Simulation summary

Within DFT (LDA), tolbachite (cupric chloride) is found to have a net spin moment of 0.33 μB per atom.

Within GFN1-xTB (tight binding), NbW3S8 (P-6m2) is found to have a frequency of the lowest Γ-point optical mode (negative values denote imaginary frequencies) of 12.47 cm^-1.